DFT results

hexagonal LaRh₃B₂ (P6/mmm, No. 191) by r2SCAN -> mass density 9.52 g/cc, energy relative to the most stable decomposition products 21 meV/atom, cohesion energy 6.14 eV atom⁻¹, total DOS at the Fermi energy 0.48 per eV per atom
titanite-type CaAlTaO₅ by r2SCAN -> mass density 5.41 g/cc, energy relative to the most stable decomposition products 6 meV/atom, cohesion energy 6.80 eV atom⁻¹
trigonal Si₂O₃Cl₂ (P321, No. 150) by r²SCAN+rVV10 -> mass density 1.80 g/cc, energy relative to the most stable decomposition products 36 meV/atom, cohesion energy 5.44 eV atom⁻¹
C15 LaOs₂ (Fd-3m, No. 227) by r2SCAN -> mass density 14.98 g/cc, cohesion energy 6.75 eV atom⁻¹, total DOS at the Fermi energy 1.07 per eV per atom
Dy6Ni16Si7 (Fm-3m) by r2SCAN -> mass density 8.84 g/cc, energy relative to the most stable decomposition products 25 meV/atom, total DOS at the Fermi energy 0.69 per eV per atom
orthorhombic Zn₂BeS₃ (Imm2, No. 44) by r²SCAN+rVV10 -> mass density 3.72 g/cc, energy relative to the most stable decomposition products 16 meV/atom, cohesion energy 3.79 eV atom⁻¹
Dy5Pd2Tl (I4/mcm) by r2SCAN -> mass density 10.00 g/cc, energy relative to the most stable decomposition products 9 meV/atom, total DOS at the Fermi energy 0.94 per eV per atom
tetragonal CuAlPo₂ (I-42d, No. 122) by r²SCAN+rVV10 -> mass density 7.01 g/cc, energy relative to the most stable decomposition products 90 meV/atom, cohesion energy 3.29 eV atom⁻¹
cubic YNi (Pm-3m, No. 221) by r2SCAN -> mass density 6.41 g/cc, energy relative to the most stable decomposition products 62 meV/atom, cohesion energy 4.70 eV atom⁻¹, total DOS at the Fermi energy 0.65 per eV per atom
orthorhombic CsBa₄Au₅ (Cmcm, No. 63) by PBE -> mass density 7.75 g/cc, energy relative to the most stable decomposition products 42 meV/atom, cohesion energy 2.98 eV atom⁻¹, total DOS at the Fermi energy 0.68 per eV per atom
rhombohedral BaTa₂O₃(AsO₄)₂ (R-3m, No. 166) by r2SCAN -> mass density 5.51 g/cc, energy relative to the most stable decomposition products -1 meV/atom, cohesion energy 5.87 eV atom⁻¹
monoclinic Pd₂As₃Se (P2₁, No. 4) by r2SCAN -> mass density 7.62 g/cc, energy relative to the most stable decomposition products 10 meV/atom, cohesion energy 3.58 eV atom⁻¹, total DOS at the Fermi energy 0.41 per eV per atom
monoclinic NaLiMg₂Cl₆ (C2/m, No. 12) by r²SCAN+rVV10 -> mass density 2.22 g/cc, energy relative to the most stable decomposition products 3 meV/atom, cohesion energy 3.61 eV atom⁻¹
tetragonal NiRh₂Ir (P4mm, No. 99) by r2SCAN -> mass density 14.48 g/cc, energy relative to the most stable decomposition products 41 meV/atom, cohesion energy 5.64 eV atom⁻¹, total DOS at the Fermi energy 1.04 per eV per atom
orthorhombic BaCa₂(CO₃)₂F₂ (Cmcm, No. 63) by r2SCAN -> mass density 3.63 g/cc, energy relative to the most stable decomposition products -1 meV/atom, cohesion energy 5.96 eV atom⁻¹; vs measured: density 3.62 g/cm³ (podlesnoite)
tetragonal YTiSi (P4/nmm, No. 129) by r2SCAN -> mass density 4.41 g/cc, energy relative to the most stable decomposition products -35 meV/atom, cohesion energy 5.23 eV atom⁻¹
tetragonal TlPbOF (P4/nmm, No. 129) by r²SCAN+rVV10 -> mass density 8.75 g/cc, energy relative to the most stable decomposition products 26 meV/atom, cohesion energy 3.85 eV atom⁻¹
hexagonal Ta₆Be₂B₁₀H (P-62m, No. 189), spin-unpolarized by r2SCAN -> mass density 11.83 g/cc, cohesion energy 6.89 eV atom⁻¹, total DOS at the Fermi energy 0.222 per eV per atom
rhombohedral KGeI₃ (R3c, No. 161) by r²SCAN+rVV10 -> mass density 4.01 g/cc, energy relative to the most stable decomposition products 36 meV/atom, cohesion energy 2.70 eV atom⁻¹
L12 YAl₃ by r2SCAN -> mass density 3.69 g/cc, energy relative to the most stable decomposition products 29 meV/atom, cohesion energy 4.16 eV atom⁻¹, total DOS at the Fermi energy 0.27 per eV per atom; vs measured: YAl3 (hexagonal, high-temperature): density 3.6 g/cm³
rhombohedral GdOBr (R-3m, No. 166) by r²SCAN+rVV10 -> mass density 6.53 g/cc, energy relative to the most stable decomposition products 43 meV/atom, cohesion energy 6.05 eV atom⁻¹
tetragonal ZnInAlSe₄ (I-4, No. 82) by r²SCAN+rVV10 -> mass density 4.93 g/cc, energy relative to the most stable decomposition products 2 meV/atom
cubic PaRu₃ (Pm-3m, No. 221) by PBE -> mass density 13.48 g/cc, energy relative to the most stable decomposition products -60 meV/atom, cohesion energy 7.16 eV atom⁻¹, total DOS at the Fermi energy 1.09 per eV per atom
tetragonal BaPd₂Ga₂ (P4/nmm, No. 129) by r2SCAN -> mass density 7.64 g/cc, energy relative to the most stable decomposition products 41 meV/atom, cohesion energy 3.88 eV atom⁻¹, total DOS at the Fermi energy 0.53 per eV per atom
orthorhombic Y₂AlGe (Amm2, No. 38) by PBE -> mass density 4.81 g/cc, energy relative to the most stable decomposition products 13 meV/atom, cohesion energy 4.62 eV atom⁻¹, total DOS at the Fermi energy 0.70 per eV per atom
orthorhombic SrSc₂Se₄ (Pnma, No. 62) by r²SCAN+rVV10 -> mass density 4.72 g/cc, energy relative to the most stable decomposition products 32 meV/atom, cohesion energy 5.11 eV atom⁻¹
niningerite (MgS) by r2SCAN -> mass density 2.66 g/cc, energy relative to the most stable decomposition products -842 meV/atom, cohesion energy 4.01 eV atom⁻¹; vs measured: density 2.68 g/cm³ (cubic, 298 K), cohesive energy 739 kJ/mol (heats of formation)
triclinic Zn₂GaSe₃Br (P1, No. 1) by r²SCAN+rVV10 -> mass density 5.02 g/cc, cohesion energy 3.09 eV atom⁻¹
tetragonal AgZn₂GaS₄ (I-4, No. 82) by r²SCAN+rVV10 -> mass density 4.48 g/cc, energy relative to the most stable decomposition products 22 meV/atom, cohesion energy 3.51 eV atom⁻¹
tetragonal Y₂O₂(SO₄) (I-42m, No. 121) by r2SCAN -> mass density 4.45 g/cc, energy relative to the most stable decomposition products 61 meV/atom, cohesion energy 6.03 eV atom⁻¹
TlSbF8 (Cmmm) by optB86b-vdW -> mass density 5.37 g/cc, energy relative to the most stable decomposition products 7 meV/atom
CsZnCl3 (P63/mmc) by r²SCAN+rVV10 -> mass density 3.81 g/cc, energy relative to the most stable decomposition products -3 meV/atom, cohesion energy 3.14 eV atom⁻¹